1. RhCl adsorbed on Rh(111): rev-vdW-DF2 nearest-neighbour distance from adsorbate Rh to surface Rh 2.43 Å, shortest Cl-Rh distance (adsorbate Cl, surface Rh) 2.42 Å, r(Rh–Cl) within the adsorbate 2.35 Å